Crystal  Space group  Method  Result
CaZnPI  R-3m  r2SCAN+rVV10 shifted to the HSE06 gap  static index of refraction (electronic only) 2.53; high-frequency dielectric constant 6.40; 589 nm refractive index 2.74; optical birefringence (λ → ∞) 0.083; birefringence (λ = 589 nm) 0.153; direct-transition absorption onset at α = 1 × 10⁴ cm⁻¹ 2.60 eV
KBiCuBr6  C2  r2SCAN+rVV10 shifted to the HSE06 gap  static index of refraction (electronic only) 2.03; high-frequency dielectric constant 4.11; 589 nm refractive index 2.16; optical birefringence (λ → ∞) 0.147; birefringence (λ = 589 nm) 0.515; direct-transition absorption onset at α = 1 × 10⁴ cm⁻¹ 2.01 eV
Ca3LaBi3  P213  r2SCAN shifted to the HSE06 gap + spin-orbit coupling  static index of refraction (electronic only) 3.81; high-frequency dielectric constant 14.5; 589 nm refractive index 3.78; direct-transition absorption onset at α = 1 × 10⁴ cm⁻¹ 0.72 eV; calculated excess of the optical onset over the energy gap 0.13 eV; direct-transition absorption onset at α = 10 × 10⁴ cm⁻¹ 1.30 eV
LiVHP2O7  P-1  r2SCAN+U shifted to the HSE06 gap  static index of refraction (electronic only) 1.65; high-frequency dielectric constant 2.72; 589 nm refractive index 1.66; optical birefringence (λ → ∞) 0.052; birefringence (λ = 589 nm) 0.053; V_d 69
CsCeTeCl2  Cmcm  r2SCAN+rVV10 shifted to the HSE06 gap  static index of refraction (electronic only) 1.96; high-frequency dielectric constant 3.84; 589 nm refractive index 2.05; optical birefringence (λ → ∞) 0.209; birefringence (λ = 589 nm) 0.282; direct-transition absorption onset at α = 1 × 10⁴ cm⁻¹ 3.05 eV
TlPdPaS3  Cmcm  r2SCAN+rVV10 shifted to the HSE06 gap  static index of refraction (electronic only) 3.14; high-frequency dielectric constant 9.85; 589 nm refractive index 3.59; optical birefringence (λ → ∞) 0.412; birefringence (λ = 589 nm) 0.863; direct-transition absorption onset at α = 1 × 10⁴ cm⁻¹ 1.65 eV
La2MnSbO7  Imma  r2SCAN+U shifted to the HSE06 gap  static index of refraction (electronic only) 2.07; high-frequency dielectric constant 4.29; 589 nm refractive index 2.19; optical birefringence (λ → ∞) 0.144; birefringence (λ = 589 nm) 0.146; direct-transition absorption onset at α = 1 × 10⁴ cm⁻¹ 2.25 eV
BeSeO3  Pbca  r2SCAN shifted to the HSE06 gap  static index of refraction (electronic only) 1.79; high-frequency dielectric constant 3.19; 589 nm refractive index 1.81; optical birefringence (λ → ∞) 0.139; birefringence (λ = 589 nm) 0.148; V_d 46
Ba2CdSbP  P21/m  r2SCAN+rVV10 shifted to the HSE06 gap  static index of refraction (electronic only) 3.04; high-frequency dielectric constant 9.23; 589 nm refractive index 3.90; optical birefringence (λ → ∞) 0.461; birefringence (λ = 589 nm) 0.687; direct-transition absorption onset at α = 1 × 10⁴ cm⁻¹ 1.50 eV
Cr2SnTeO8  Cmmm  r2SCAN+U shifted to the HSE06 gap  static index of refraction (electronic only) 2.06; high-frequency dielectric constant 4.23; 589 nm refractive index 2.10; optical birefringence (λ → ∞) 0.150; birefringence (λ = 589 nm) 0.157; V_d 30
Ba2YAg5S6  C2/m  r2SCAN shifted to the HSE06 gap  static index of refraction (electronic only) 2.49; high-frequency dielectric constant 6.22; 589 nm refractive index 2.68; optical birefringence (λ → ∞) 0.093; birefringence (λ = 589 nm) 0.101; direct-transition absorption onset at α = 1 × 10⁴ cm⁻¹ 2.51 eV
Rb2SmTmS4  P2/m  r2SCAN+rVV10 shifted to the HSE06 gap  static index of refraction (electronic only) 2.16; high-frequency dielectric constant 4.65; 589 nm refractive index 2.26; optical birefringence (λ → ∞) 0.092; birefringence (λ = 589 nm) 0.117; V_d 15
Li3BP2O8  P-1  r2SCAN shifted to the HSE06 gap  static index of refraction (electronic only) 1.57; high-frequency dielectric constant 2.47; 589 nm refractive index 1.58; optical birefringence (λ → ∞) 0.008; birefringence (λ = 589 nm) 0.008; V_d 93
Rb2MnGeI6  P1  r2SCAN+U+rVV10 shifted to the HSE06 gap  static index of refraction (electronic only) 2.04; high-frequency dielectric constant 4.18; 589 nm refractive index 2.16; optical birefringence (λ → ∞) 0.065; birefringence (λ = 589 nm) 0.112; V_d 11
Rb3Ag2NpBr9  P-3m1  r2SCAN+rVV10 shifted to the HSE06 gap  static index of refraction (electronic only) 2.10; high-frequency dielectric constant 4.40; 589 nm refractive index 1.79; optical birefringence (λ → ∞) 0.060; birefringence (λ = 589 nm) 0.053; direct-transition absorption onset at α = 1 × 10⁴ cm⁻¹ 1.43 eV
Y2MgNiO6  R-3  r2SCAN+U shifted to the HSE06 gap  static index of refraction (electronic only) 2.31; high-frequency dielectric constant 5.33; 589 nm refractive index 2.46; optical birefringence (λ → ∞) 0.031; birefringence (λ = 589 nm) 0.031; V_d 10
FrAtCl2  R-3m  r2SCAN shifted to the HSE06 gap + spin-orbit coupling  static index of refraction (electronic only) 1.89; high-frequency dielectric constant 3.57; 589 nm refractive index 1.96; optical birefringence (λ → ∞) 0.490; birefringence (λ = 589 nm) 0.571; V_d 16
Ba3BeZr6Cl18  R-3c  r2SCAN+rVV10 shifted to the HSE06 gap  static index of refraction (electronic only) 2.30; high-frequency dielectric constant 5.28; 589 nm refractive index 2.42; optical birefringence (λ → ∞) 0.034; birefringence (λ = 589 nm) 0.027; direct-transition absorption onset at α = 1 × 10⁴ cm⁻¹ 1.73 eV
NaClO4·2H2O  P-1  r2SCAN+rVV10 shifted to the HSE06 gap  static index of refraction (electronic only) 1.49; high-frequency dielectric constant 2.22; 589 nm refractive index 1.50; optical birefringence (λ → ∞) 0.028; birefringence (λ = 589 nm) 0.028; V_d 80
TlMgMnBr5  C2/c  r2SCAN+U+rVV10 shifted to the HSE06 gap  static index of refraction (electronic only) 1.92; high-frequency dielectric constant 3.67; 589 nm refractive index 1.97; optical birefringence (λ → ∞) 0.051; birefringence (λ = 589 nm) 0.058; V_d 25
Co(NH3)3(CN)3  R-3  r2SCAN+rVV10 shifted to the HSE06 gap  static index of refraction (electronic only) 1.65; high-frequency dielectric constant 2.73; 589 nm refractive index 1.67; optical birefringence (λ → ∞) 0.008; birefringence (λ = 589 nm) 0.008; V_d 53
Ag6SeS2  C2/m  r2SCAN shifted to the HSE06 gap  static index of refraction (electronic only) 2.93; high-frequency dielectric constant 8.58; 589 nm refractive index 3.38; optical birefringence (λ → ∞) 0.212; birefringence (λ = 589 nm) 0.934; direct-transition absorption onset at α = 1 × 10⁴ cm⁻¹ 1.09 eV
MgTiPd2Sb2  I-42d  r2SCAN shifted to the HSE06 gap  static index of refraction (electronic only) 4.49; high-frequency dielectric constant 20.2; 589 nm refractive index 4.35; optical birefringence (λ → ∞) 0.026; birefringence (λ = 589 nm) 0.594; direct-transition absorption onset at α = 1 × 10⁴ cm⁻¹ 1.02 eV
Sr6Bi2PN  P21/c  r2SCAN shifted to the HSE06 gap + spin-orbit coupling  static index of refraction (electronic only) 3.05; high-frequency dielectric constant 9.31; 589 nm refractive index 3.63; optical birefringence (λ → ∞) 0.038; birefringence (λ = 589 nm) 0.026; direct-transition absorption onset at α = 1 × 10⁴ cm⁻¹ 0.84 eV